First-principles data

Q: What does DFT-PBE give for a (100)-oriented matlockite-type YOCl surface (5.9-Å-thick slab)?
A: The surface energy γ is 0.77 J m⁻².

Q: What does DFT-PBE give for a (001)-oriented ε-FeSi surface (13.3-Å-thick slab) (remark: doubtful: it includes the strain energy of another functional's geometry)?
A: The surface energy γ is 2.38 J m⁻².

Q: What does CHGNet 0.3.0 (machine-learned potential) give for the (111) surface of W [Im-3m] (7.4 Å film)?
A: The surface energy γ is 2.99 J m⁻².
Experiment gives W (Im-3m) a mean surface energy of 2.9 J/m² (crystal-vapor).

Q: What does PET-OMat-S (machine-learned potential) give for a (010)-oriented AuLa surface [Cmcm] (22.7-Å-thick slab)?
A: The surface energy γ is 0.55 J m⁻².

Task: estimate the PET-MAD-S 1.6+D3(BJ) (machine-learned potential) result for a (010)-oriented Sc2InN3 surface [Immm] (9.1-Å-thick slab).
Answer: surface energy γ 1.51 J m⁻²

Task: estimate the AM05 result for a (100)-oriented wurtzite-derived MgGeN2 surface (11.0-Å-thick slab) (remark: doubtful: it includes the strain energy of another functional's geometry).
Answer: surface energy γ 1.75 J m⁻²

Task: estimate the PBEsol+U result for a (100)-oriented ZnMg2O3 surface [C2/m] (19.2-Å-thick slab) (remark: doubtful: it includes the strain energy of another functional's geometry).
Answer: surface energy γ 0.96 J m⁻²

Task: estimate the DFT-PBEsol result for a (100)-oriented HgSO4 surface [Pmn2_1] (13.1-Å-thick slab).
Answer: surface energy γ 0.32 J m⁻²

Q: What does DFT-PBE give for the (100) surface of α-PbO2-type SnO2 [Pbcn] (7.2 Å film)?
A: The surface energy γ is 1.45 J m⁻².

Q: What does DFT-PBEsol give for a (010)-oriented ordered W0.5Mo0.5Si2 surface [Cmmm] (11.7-Å-thick slab)?
A: The surface energy γ is 2.72 J m⁻².

Q: What does MACE-MPA-0 (machine-learned potential) give for a (11-20)-oriented InLiO2 surface [R-3m] (6.4-Å-thick slab)?
A: The surface energy γ is 1.32 J m⁻².

Task: estimate the DFT-PBEsol result for a (010)-oriented PdPtGeSi surface [P2_1/m] (3.6-Å-thick slab).
Answer: surface energy γ 1.24 J m⁻²

Task: estimate the DFT-PBEsol result for a (001)-oriented Ta2ZrC3 surface [I4/mmm] (6.8-Å-thick slab).
Answer: surface energy γ 1.90 J m⁻²

Task: estimate the PW91 result for a (010)-oriented CoMnP surface [Pnma] (6.8-Å-thick slab) (remark: doubtful: it includes the strain energy of another functional's geometry).
Answer: surface energy γ 2.13 J m⁻²

Task: estimate the DFT-PBEsol result for a (100)-oriented MoNbSi4 surface [Cmmm] (9.2-Å-thick slab) (remark: doubtful: it includes the strain energy of another functional's geometry).
Answer: surface energy γ 2.31 J m⁻²

Task: estimate the DFT (r2SCAN) result for a (100)-oriented RhLaSi3 surface [I4mm] (12.7-Å-thick slab).
Answer: surface energy γ 1.21 J m⁻²